Simulation summary

Compound	Space group	Method	Remark	Result
MoCuAl4	R-3m	r2SCAN	-	density of states within about 0.2 eV of the Fermi level 0.453 states/eV per atom; Drude plasma energy (mean over directions) 3.915 eV; Drude plasma energy (in the basal plane) 3.966 eV; Drude plasma energy (along c) 3.813 eV; resistivity times mean free path, ρλ (mean over directions) 15.77 10⁻¹⁶ Ω m²; resistivity times mean free path, ρλ (in the basal plane) 15.91 10⁻¹⁶ Ω m²
TbRu2B2	I4/mmm, No. 139	PBEsol+DMFT	-	largest lasting moment of a d shell in the paramagnet 0.103 μB; largest instantaneous moment of a d shell 1.493 μB; mass enhancement of the quasiparticles 1.100
Ti3Co	P63/mmc	LDA	doubtful: it includes the strain energy of another functional's geometry	energy of formation 0.0 eV per atom
PtPbSeTe	Pmn2_1, No. 31	r2SCAN+rVV10	-	volume 25 Å³ per atom